DFT results

Crystal	Space group	Theory	Lattice constant a [Å]	Lattice constant c [Å]	Density [g/cm³]	Mean distance to the nearest neighbour [Å]	Mean distance from Al to its 4 nearest neighbours [Å]
GaAlAsSb	R3m	PBEsol	4.168	20.46	4.747	2.506	2.553